DFT results

tetragonal intermetallic CaCu2Zn4 (#139)
functional: r²SCAN
minimum Cu–Cu interatomic distance: 2.50 Å
minimum Zn–Zn interatomic distance: 2.50 Å
dNN(Ca–Zn): 2.84 Å

tetragonal intermetallic BaSr8 (#139)
functional: r²SCAN
magnetization: 0.036 T
spin polarization P at the Fermi energy: 2 %